Computed values

Compound  Symmetry  System  Functional  Remark  Result  measured
one N atom replacing one O atom in a-InGaZnO4  -  at an O site originally bonded to Zn at 1.91 Å, In at 2.16 Å, In at 2.16 Å, In at 2.29 Å, Fermi level at the conduction band minimum, against ½N2 and ½O2  r2SCAN meta-GGA  a learned potential made the glass; not checked against measurements, and a related check on crystals missed; a single hole may be bound too weakly; one site in one model  defect formation energy, q = 0 4.95 eV  -
amorphous In-Ga-O with In:Ga = 1:5  -  O atom (neighbours Ga at 1.86 Å (which has 5 O), Ga at 1.87 Å (4 O), Ga at 1.90 Å (5 O); 3.82 Å from the defect) at an O vacancy (charge 0; the missing O was bonded to 3 Ga; nearest metals Ga at 1.5 Å, Ga at 1.8 Å, Ga at 2.1 Å, Ga at 3.2 Å and Ga at 3.5 Å)  LAK ΔSCF on r²SCAN geometries  not checked against measurements; a learned potential made the glass  O 1s core-level binding energy shift relative to the O average in the defect-free film 0.57 eV  -
gaseous GaH2(OSiMe3)  -  name: dihydrido(trimethylsiloxo)gallium  CCSD(T)//ωB97X-D3(BJ)  not checked against measurements  IE_v 10.11 eV; adiabatic ionization potential 9.03 eV; adiabatic EA 0.43 eV; VDE (anion) 1.45 eV  -
amorphous In-Ga-O with In:Ga = 1:1  -  O atom (bonded to 2 In and 1 Ga; 2.69 Å from the defect) at interstitial H (charge -1; as H on metal; nearest metals Ga at 1.5 Å, In at 1.9 Å, In at 3.1 Å, Ga at 3.2 Å and Ga at 3.2 Å)  LAK on r²SCAN geometries  such values missed their lab check; a learned potential made the glass; usually not the lowest form at this charge  electric quadrupole coupling constant C_Q of the O-17 nucleus 5.03 MHz  -
Nb(110) with 0.8×10¹⁴ F/cm² on its terrace  -  etch step *NbF3 + *F → NbF4(g) (the Nb is an adatom, and takes F from the terrace), 1.23 nm² cell  RPBE//r²SCAN+rVV10  not checked against measurements  reaction energy to the adsorbed products, before desorption 0.43 eV; E(adsorbed product, lowest form found) − E(reactant state) -0.17 eV  -
Si(111), with one H on each top Si atom  -  etch step (*Si)GeHF2 + HF(g) + H2O(g) → *SiH + GeHF3(g) + H2O(g) (HF breaking the last Ge-Si back bond, with H2O as the proton's relay), 1.15 nm² cell  r²SCAN+rVV10  its k-points omit Γ, so the gap may be too wide  energy of the highest occupied state of the initial slab, referenced to vacuum -5.51 eV; slab LUMO energy vs. vacuum before the reaction step -4.08 eV; vacuum-referenced energy of the slab's highest occupied state after reaction and desorption of any volatile product -5.05 eV  -
VSi2  P6222  stacking fault on (0001), with a shift of 1/6[2-1-10]  r2SCAN meta-GGA  this method missed its lab check  fault energy per unit area 341 mJ/m²  -
amorphous Al2O3 with 7.2 OH per nm²  -  Mo(CO)6 adsorbed on a full inhibitor layer of trichloro(propyl)silane (bound by Si(nPr)Cl3 + H* → SiC3H7Cl2* + HCl; 2.7 per nm²), 1.11 nm² cell  r²SCAN+rVV10  one patch of a glass that a learned potential made; the slab has a lower form  shortest oxygen–hydrogen distance, from the molecule to the surface 2.32 angstrom; elevation of the precursor's Mo above the highest non-hydrogen atom of the undisturbed layer -0.5 angstrom; q_Bader of the adsorbed molecule -0.03 e  -
perovskite SrTiO3:In,F (1 In_Ti + 1 F_O per 4 f.u.)  -  lowest arrangement found, stress-free, space group P1, pseudocubic axes a ≤ b ≤ c, single domain at 0 K and fixed strain  r²SCAN+rVV10 with PBEsol's Born charges and ε∞  this method missed its lab check; a very soft mode makes the permittivity uncertain along one axis; the cell is polar, so this may be a frozen ferroelectric's response; omits the quantum motion that keeps real SrTiO3 non-polar  minimum principal static relative permittivity 41.5; principal static dielectric constant ε2 (ε1 ≤ ε2 ≤ ε3) 50.6; largest principal zero-frequency dielectric constant 109  -
beta-Ga2O3  -  O–O defect pair (O_i–O_i), charge -1, spin 1/2, about Ci symmetry, nucleus: Ga with 5 O at 1.84 to 1.98 Å, 1.97 Å from the atom with the most spin, mean of 2 alike  DD-PBE0 on HSE06 geometries  this charge is never the stable one  net unpaired spin inside the atomic Voronoi polyhedron -0.004 electrons  -
gaseous Ta(NtBu)(NMe2)  -  name: (tert-butylimido)(dimethylamido)tantalum  B2GP-PLYP-D3(BJ)//ωB97X-D3(BJ)  not checked against measurements  IE_v 6.02 eV; adiabatic ionization potential 5.93 eV; electron affinity (vertical) 0.26 eV; adiabatic EA 0.48 eV; VDE (anion) 1.09 eV  -
conversion of the ring species cyclo[C(CCH3)CCHCHCH]* to cyclo[C(CCH2)CCHCHCH]* with release of H* onto Al/Ni-terminated NiAl(110)  -  -  r²SCAN+rVV10//rev-vdW-DF2  not checked against measurements  energy change of the surface reaction, each species adsorbed on its own -0.07 eV  -
TiN(111), with a full layer of O in the places of the next N, and H on one O in three, carrying the product of O-H* + RuO4 → O* and (RuO4·H)*  -  reaction RuO3(OH)* + H2 → RuHO3* + H2O, 0.93 nm² cell  optB88-vdW//r²SCAN+rVV10  not checked against measurements; the reference surface relaxed to a lower form  reaction energy from the separated reactants to the adsorbed products -1.06 eV; reaction energy to the fully separated products, referenced to the separated reactants 0.18 eV; E_des of the gaseous product 1.25 eV  -
GaSb  -  Cl in an interstitial position (Cl_i)  DD-RSH-CAM  a lower state may be missing; this method missed its lab check  highest stable charge q 1 e; lowest thermodynamically stable charge state -1 e  -
amorphous In-Zn-O with In:Zn = 1:5  -  O atom (bonded to 1 In and 3 Zn; 3.88 Å from the defect) at interstitial H (charge +1; as a hydroxyl; nearest metals Zn at 2.4 Å, Zn at 2.4 Å, Zn at 2.6 Å, Zn at 2.7 Å and Zn at 2.7 Å)  LAK on r²SCAN geometries  such values missed their lab check; a learned potential made the glass  electric quadrupole coupling constant C_Q of the O-17 nucleus -2.74 MHz  -
monoclinic HfO2  -  Na atom occupying a Hf lattice site (Na_Hf), in the growth that favours it most, with chemical potentials relative to the elements of -2.29 eV for Na and -9.21 eV for Hf  r²SCAN with HSE06 band edges  not checked against measurements  energy of formation for net charge -1 with the electron chemical potential at the VBM 6.20 eV; energy of formation for net charge -3 with the electron chemical potential at the VBM 9.08 eV; formation energy (EF = Eg/2) 0.55 eV  -
gas-phase dissociative electron attachment e⁻ + iPr → CH3CH⁻ + CH3  -  parent molecule: isopropyl radical  B2GP-PLYP-D3(BJ)//ωB97X-D3(BJ)  not checked against measurements  reaction threshold energy from thermochemistry at 0 K 3.86 eV  -
amorphous SiO2 with 4.1×10¹⁴ OH/cm²  -  tetrakis(ethylmethylamido)hafnium adsorbed on a full inhibitor layer of trimethoxy(propyl)silane (bound by Si(nPr)(OMe)3 + H* → SiC5H13O2* + CH4O; 2.8 per nm²), less one molecule per cell,, 1.45 nm² cell  transition-state theory on HSE06-D3(BJ)//r²SCAN+rVV10  not checked against measurements; crowded by its periodic images; one patch of a glass that a learned potential made; the slab has a lower form; with estimated vibrations  activation energy of non-dissociative desorption at 250 °C (Arrhenius) 1.04 eV; decadic logarithm of the molecular desorption rate constant in s⁻¹ at 150 °C 8.0; decadic logarithm of the molecular desorption rate constant in s⁻¹ at 250 °C 10.4; decadic logarithm of the molecular desorption rate constant in s⁻¹ at 350 °C 12.0  -
Si(001)/SiO2/Al2O3 stack  -  O atom (bonded to 1 Si at 1.60 Å and 1 Al at 1.72 Å with an angle of 161°; 2.2 Å into the amorphous SiO2 from the SiO2/Al2O3 interface nearest the channel's upper face) in a stack  PBEsol ΔSCF on HSE06 geometries  atoms' shifts narrowly missed their lab check; one small model of the interface  O 1s XPS chemical shift referenced to the mean line in the interior of the amorphous SiO2 above the channel -0.76 eV; O 1s core-level shift in the initial-state approximation, relative to the average for atoms inside the amorphous SiO2 covering the top face of the channel -0.49 eV; O 1s final-state shift vs. the mean peak position inside the a-SiO2 on the channel's top face -0.27 eV  -
Ni  Fm-3m  -  r²SCAN+rVV10  -  crystal binding energy relative to isolated atoms 4.85 eV/atom  cohesive energy = 4.44 eV per atom (fcc)
cyclo[C(CH3)(NCH3)N(CH3)SiH] adsorbed on Ir(111)  -  -  rev-vdW-DF2  a bond is so stretched that an adsorbate may be little more than its pieces; some starts fell apart, so it may be short-lived  net charge of the adsorbed species by Bader analysis 0.72 e; work-function difference between the surface with and without the adsorbate, one adsorbate per 1.03 nm² -1.48 eV; wavenumber of the stiffest harmonic adsorbate mode 3047 cm-1  -
polar orthorhombic (Pca21) ZrO2 with Y on 3.12% of the cation sites, Ga on 3.12% of the cation sites and compensating vacancies on 1.56% of the O sites  -  stress-free, one quasi-random Zr30YGaO63 cell, single domain, axis 1 the long one and 3 along the polarization as counted from fluorite  GGA-PBEsol  not checked against measurements  stiffness tensor element c44 71 GPa; stiffness tensor element c55 70 GPa; stiffness tensor element c66 106 GPa  -
gas-phase dissociative ionization e⁻ + MoMeCl3 → MoCl3⁺ + CH3 + 2 e⁻  -  -  ωB97M-V//ωB97X-D3(BJ)  not checked against measurements  reaction threshold energy from thermochemistry at 0 K 11.33 eV  -
gas-phase dissociation HfCl3(NMe2)⁻ → HfCl3 + NMe2⁻  -  -  ωB97M-V//ωB97X-D3(BJ)  not checked against measurements  D(0 K) 4.35 eV  -
silicon at the Σ5 (310)[001] symmetric tilt grain boundary in fcc aluminum  -  substituting on the most compressed Al site, one solute atom per 1.01 nm²  r2SCAN meta-GGA  this method missed its lab check  energy change on moving the solute from a substitutional site in bulk Al to the segregation site -0.04 eV  -
amorphous In-Zn-O with In:Zn = 5:1  -  In atom (neighbours O at 2.09, 2.13, 2.18, 2.18 and 2.18 Å; H at 1.87 Å; nearest metal In at 3.13 Å; 1.87 Å from the defect) at an O vacancy holding one H (charge -1; as H on metal; the missing O was bonded to 3 In; nearest metals In at 1.9 Å, In at 2.0 Å, In at 2.4 Å, In at 2.7 Å and Zn at 4.0 Å)  HSE06 ΔSCF on r²SCAN geometries  not checked against measurements; a learned potential made the glass; the structure isn't a minimum in HSE06; it may ionize in a larger cell; metals trap two of the electrons, and in HSE06 such forms are almost never as stable as charge +1; without the cell's charged background, about 0.2 eV higher per unit of positive charge  In 3d core-level binding energy shift relative to the In average in the defect-free film -0.66 eV  -
gas-phase EI fragmentation pathway Sn(NH2)3 + e⁻ → [Sn(NH2)2]⁺ + NH2 + 2e⁻  -  -  CCSD(T)//ωB97X-D3(BJ)  not checked against measurements  reaction threshold energy from thermochemistry at 0 K 9.74 eV  -
pair of neutral Ru and Re atoms in vacuum  -  lowest electronic state found, relative to the separate atoms  scalar-relativistic CCSD(T)  not checked against measurements; lacks spin-orbit coupling, which matters here; less sure, as one determinant describes the pair poorly  E_int at R = 1.8 Å -0.511 eV  -
gaseous C2F2  -  name: difluoroacetylene  ωB97X-D3(BJ)  -  partial charge per F atom (Hirshfeld) -0.01 e; partial charge per C atom (Hirshfeld) 0.01 e  -
ruthenium (0001) bearing a complete H adlayer in the fcc positions  -  surface Ru atom (bonded to H and 9 Ru, and to O of the adsorbate; level with the adsorbate-free surface's top heavy atom; one of 3 alike) beside adsorbed atomic O, coverage 0.99 per nm²  RPBE ΔSCF on r²SCAN+rVV10 geometries  at best metastable, as a reacted form is lower; a bond of the surface opens  Ru 3d5/2 core-level binding energy (CLBE, Fermi-level reference, aligned to one measured peak) 280.06 eV; XPS chemical shift of Ru 3d5/2 from the substrate component 0.06 eV  -
gas-phase ion-pair formation e⁻ + Ni(CO)3(SMe2) → Ni(CO)3⁻ + Me2S⁺ + e⁻  -  -  r²SCAN-D4//ωB97X-D3(BJ)  not checked against measurements  reaction threshold energy from thermochemistry at 0 K 7.93 eV  -
dissociative (e,2e) reaction of gas-phase HNiPr2 leading to atomic H and rearranged NiPr2⁺  -  parent molecule: diisopropylamine  CCSD(T)//ωB97X-D3(BJ)  -  reaction threshold energy from thermochemistry at 0 K 9.10 eV  -